crystal  space group  functional  minimum direct band gap (evGW0) [eV]
Zn5BeSe4Br4  No. 111  evGW0 from r2SCAN  4.42